Simulation summary

[rev-vdW-DF2//r2SCAN+rVV10] HfBr₄ adsorbed on the α-cristobalite SiO₂ (101) surface with 2.4 OSiMe3 nm⁻² and 2.4 OH nm⁻², molecularly adsorbed at 0.61 per nm² (remark: not checked against measurements; distant slab atoms move, so it may depend on the cell's size; one of several forms of this termination): adsorption energy (negative if bound) = -0.58 eV